Calculated properties

When a Hf atom (bonded to 7 O at 2.02 to 2.50 Å and 1 Cl at 2.52 Å; bonded to the added Cl; 0.7 Å into the orthorhombic Hf0.5Zr0.5O2 from the interface) at an O vacancy with added Cl (charge +1; 0.6 Å into the orthorhombic Hf0.5Zr0.5O2 from the interface) in a stack of orthorhombic Hf0.5Zr0.5O2(100)/amorphous SiO2 stack is calculated with HSE06 ΔSCF (remark: atoms' shifts narrowly missed their lab check; one small model of the interface; the alloy is an ordered stand-in; the frozen core made Hf's shifts 21% too large in test molecules), the Hf 4f core-level binding energy shift, referenced to the mean line inside orthorhombic Hf0.5Zr0.5O2 without the defect is 0.91 eV.
We ran PBEsol ΔSCF on HSE06+D3(BJ) geometries on a Hf atom (bonded to 6 O at 2.02 to 2.46 Å; 2.1 Å from the defect's centre; 2.0 Å into the amorphous HfO2 from the interface) at an O dangling bond (backed by one Hf) (charge -1; 2.0 Å into the amorphous HfO2 from the interface) in a stack of amorphous HfO2/monolayer WS2 stack (remark: atoms' shifts narrowly missed their lab check; one small model of the interface; the frozen core made Hf's shifts 21% too large in test molecules) and found that its defect-induced shift in the Hf 4f binding energy of the same atom is -0.18 eV, its Hf 4f binding-energy shift excluding final-state screening, vs. the same atom with no defect is -0.15 eV and its final-state term of ΔEB(Hf 4f) relative to the same atom in the defect-free model is -0.03 eV.
We ran HSE06 ΔSCF on r2SCAN geometries on the complex formed by a Ta-on-Hf substitution and a missing O atom (TaHf–VO) in ordered Hf0.5Zr0.5O2 (Pc) (polar orthorhombic phase, Hf and Zr in alternate (001) planes, charge +1, on the O site with 2 Hf at 2.13 to 2.25 Å and 2 Zr at 2.13 to 2.26 Å, atom: Hf with 6 O at 2.01 to 2.23 Å, 2.3 Å from the defect) (remark: such values missed their lab check, which had only other elements; the frozen core may make Hf's shifts 10 to 20% too large) and found that its Hf 4f BE shift vs. pristine crystal is -0.28 eV.
When the complex formed by a Hf-on-Al substitution and a Hf-on-Al substitution (HfAl–HfAl) in wurtzite aluminum nitride (charge -2, atom: Hf with 5 N at 2.04 to 2.86 Å, part of the defect) is calculated with PBEsol ΔSCF on r2SCAN geometries (remark: such values missed their lab check, which had only other elements; the frozen core may make Hf's shifts 10 to 20% too large), the ΔEB(Hf 4f) relative to Hf_Al (q = +1) is -3.66 eV.
When the complex formed by a S-on-O substitution and H in an interstitial position (S(O)–H(i)) in m-hafnia (charge +3, on the O site with 3 Hf at 2.04 to 2.14 Å, atom: Hf with 6 O at 2.02 to 2.30 Å and 1 S at 2.50 Å, 2.3 Å from the defect) is calculated with PBEsol ΔSCF on r2SCAN geometries (remark: such values missed their lab check, which had only other elements; the frozen core may make Hf's shifts 10 to 20% too large), the Hf 4f BE shift vs. pristine crystal is 0.59 eV.
We ran r2SCAN ΔSCF on the complex formed by a N-on-O substitution and a missing O atom (NO–VO) in hafnon (hafnium orthosilicate) (charge +3, atom: Hf with 6 O at 2.02 to 2.31 Å and 1 N at 2.34 Å, 2.3 Å from the defect) (remark: such values missed their lab check, which had only other elements; the frozen core may make Hf's shifts 10 to 20% too large) and found that its Hf 4f BE shift vs. pristine crystal is 1.01 eV, its Hf 4f initial-state CLS vs. defect-free bulk is 1.03 eV and its core-hole screening component of the hafnium 4f XPS chemical shift vs. the defect-free crystal is -0.02 eV.
We ran r2SCAN ΔSCF on a Hf atom (bonded to 6 O at 2.01 to 2.23 Å and 1 Pt at 3.43 Å; 2.2 Å from the defect's centre; 2.6 Å into the monoclinic HfO2(010) from the electrode's outer plane) at an O vacancy (4.1 Å into the monoclinic HfO2(010) from the electrode's outer plane) in a stack of monoclinic-phase HfO2(010) between two Pt(111) electrodes (remark: atoms' shifts narrowly missed their lab check; one small model of the interface; atoms move off their sites; the defect has rebonded away from its first site; the shift's zero is unsure by a few tenths of an eV; the frozen core made Hf's shifts 21% too large in test molecules) and found that its Hf 4f CLS vs. the average BE 3–5.5 Å from the metal in defect-free m-HfO2(010) is -0.22 eV.
When a Hf atom (bonded to 6 O at 2.02 to 2.23 Å; 3.3 Å from the defect's centre; 0.6 Å into the amorphous HfO2 from the interface) at an O vacancy with added N (charge +5; 1.6 Å into the amorphous In2O3 from the interface) in a stack of a-HfO2/a-In2O3 stack is calculated with r2SCAN ΔSCF on HSE06 geometries (remark: atoms' shifts narrowly missed their lab check; one small model of the interface; includes a wider rearrangement of the stack; atoms move off their sites; the frozen core made Hf's shifts 21% too large in test molecules), the ΔEB(Hf 4f) referenced to the average line position inside the a-HfO2 layer without the defect is 0.52 eV.
When the complex formed by a Hf-on-Y substitution and a Hf-on-Y substitution (HfY–HfY) in cubic yttria (charge 0, on the Y site with 6 O at 2.25 to 2.33 Å, atom: Hf with 5 O at 2.06 to 2.34 Å, part of the defect) is calculated with r2SCAN ΔSCF (remark: such values missed their lab check, which had only other elements; the frozen core may make Hf's shifts 10 to 20% too large), the ΔEB(Hf 4f) relative to Hf_Y (q = +1) is -1.55 eV, the initial-state contribution to the Hf 4f core-level shift relative to substitutional Hf on the Y site in charge state +1 is -0.96 eV and the core-hole screening contribution to the Hf 4f binding-energy shift with respect to substitutional Hf_Y with charge +1 is -0.59 eV.
We ran PBEsol ΔSCF on r2SCAN geometries on a Hf atom (bonded to 6 O at 2.05 to 2.26 Å and 1 N at 2.09 Å; bonded to the added N; 3.2 Å into the monoclinic HfO2(010) from the electrode's outer plane) at N on O's site (1.7 Å into the monoclinic HfO2(010) from the electrode's outer plane) in a stack of Mo(110)/monoclinic HfO2(010)/Mo(110) with an excess of 5.6 O atoms nm⁻² (remark: atoms' shifts narrowly missed their lab check; one small model of the interface; the shift's zero is unsure by a few tenths of an eV; the frozen core made Hf's shifts 21% too large in test molecules) and found that its Hf 4f CLS vs. the average BE 3–5.5 Å from the metal in defect-free m-HfO2(010) is -0.74 eV, its initial-state part of the Hf 4f XPS chemical shift, measured from the mean line position 3–5.5 Å away from the metal in (010)-oriented monoclinic HfO2 with the defect absent is -0.64 eV and its final-state (screening) component of the Hf 4f binding-energy shift with respect to the mean peak position 3–5.5 Å from the metal in monoclinic HfO2(010) without the defect is -0.10 eV.
We ran r2SCAN ΔSCF on a Hf atom (bonded to 5 O at 2.01 to 2.43 Å and 2 N at 2.12 to 2.50 Å; bonded to the added N; 2.6 Å into the amorphous HfO2 from the electrode's outer plane) at interstitial N (2.2 Å into the amorphous HfO2 from the electrode's outer plane) in a stack of a-HfO2 between two TiN(001) contacts (remark: atoms' shifts narrowly missed their lab check; one small model of the interface; the stack has a lower, rebuilt form; includes a wider rearrangement of the stack; without the defect, a final state screened by an electron from the metal, up to 1 eV under the poorly screened one; the frozen core made Hf's shifts 21% too large in test molecules) and found that its defect-induced shift in the Hf 4f binding energy of the same atom is 0.06 eV.
When a Hf atom (bonded to 1 H at 1.90 Å and 5 O at 2.04 to 2.16 Å; bonded to the added H; 1.5 Å into the amorphous HfO2 from the interface) at an O vacancy with added H (charge +1; 0.5 Å into the amorphous HfO2 from the interface) in a stack of amorphous HfO2 on amorphous Al2O3 is calculated with r2SCAN ΔSCF on HSE06 geometries (remark: atoms' shifts narrowly missed their lab check; one small model of the interface; includes a wider rearrangement of the stack; atoms move off their sites; the frozen core made Hf's shifts 21% too large in test molecules), the ΔEB(Hf 4f) referenced to the average line position inside the a-HfO2 layer without the defect is 0.05 eV.
When a Hf atom (bonded to 7 O at 1.93 to 2.40 Å; bonded to the added O; 3.9 Å into the amorphous HfO2 from the interface) at interstitial O (charge +1; spin moment 1 μB; 4.2 Å into the amorphous HfO2 from the interface) in a stack of a-HfO2/a-InGaZnO4 stack is calculated with r2SCAN ΔSCF on HSE06 geometries (remark: atoms' shifts narrowly missed their lab check; one small model of the interface; the mean of any spin-split line; includes a wider rearrangement of the stack; atoms move off their sites; the frozen core made Hf's shifts 21% too large in test molecules), the ΔEB(Hf 4f) referenced to the average line position inside the a-HfO2 layer without the defect is -0.01 eV.
When the complex formed by a Ga-on-In substitution and a Hf-on-In substitution (GaIn–HfIn) in c-indium(III) oxide (charge +1, on the In site with 6 O at 2.18 Å and the In site with 6 O at 2.13 to 2.23 Å, atom: Hf with 6 O at 2.06 to 2.18 Å, part of the defect) is calculated with PBEsol ΔSCF on r2SCAN geometries (remark: such values missed their lab check, which had only other elements; the frozen core may make Hf's shifts 10 to 20% too large), the ΔEB(Hf 4f) relative to Hf_In (q = +1) is -0.02 eV.
We ran HSE06 ΔSCF on HSE06+D3(BJ) geometries on a Hf atom (bonded to 4 O at 1.94 to 2.16 Å, 1 H at 2.17 Å and 1 Se at 3.26 Å; bonded to the added H; 1.5 Å into the amorphous HfO2 from the interface) at an O vacancy with added H (charge +1; 1.9 Å into the amorphous HfO2 from the interface) in a stack of amorphous HfO2/monolayer WSe2 stack (remark: atoms' shifts narrowly missed their lab check; one small model of the interface; the frozen core made Hf's shifts 21% too large in test molecules) and found that its ΔEB(Hf 4f) referenced to the average line position inside the a-HfO2 layer without the defect is 0.45 eV.
We ran HSE06 ΔSCF on r2SCAN geometries on the complex formed by an Al-on-La substitution and a Hf-on-La substitution (AlLa–HfLa) in hexagonal lanthana (P-3m1) (charge -1, atom: Hf with 5 O at 2.04 to 2.34 Å and 1 Al at 3.14 Å, part of the defect) (remark: such values missed their lab check, which had only other elements; the frozen core may make Hf's shifts 10 to 20% too large) and found that its ΔEB(Hf 4f) relative to Hf_La (q = +1) is -1.52 eV.
We ran r2SCAN ΔSCF on HSE06+D3(BJ) geometries on a Hf atom (bonded to 6 O at 1.92 to 2.39 Å; 2.5 Å from the defect's centre; 6.1 Å into the amorphous HfO2 from the interface) at an O vacancy (charge +2; 4.2 Å into the amorphous HfO2 from the interface) in a stack of amorphous HfO2/monolayer MoS2 stack (remark: atoms' shifts narrowly missed their lab check; one small model of the interface; the frozen core made Hf's shifts 21% too large in test molecules) and found that its ΔEB(Hf 4f) referenced to the average line position inside the a-HfO2 layer without the defect is 0.44 eV.
When a Hf atom (bonded to 7 O at 2.04 to 2.37 Å; 5.3 Å into the amorphous HfO2 from the SiO2/HfO2 interface nearest the channel's lower face) in a stack of HfO2 on Si(001) with a nitrided SiO2 interfacial layer is calculated with r2SCAN ΔSCF on HSE06 geometries (remark: atoms' shifts narrowly missed their lab check; one small model of the interface; a final state kept from drawing electrons into an empty level; the frozen core made Hf's shifts 21% too large in test molecules), the ΔEB(Hf 4f) referenced to the average line position inside the a-HfO2 layer is 0.28 eV.